| compound | symmetry | theory | volume per atom [Å^3/atom] |
|---|---|---|---|
| RuC₁₆S₇F₄₈ | Cm | r2SCAN+rVV10 | 13 |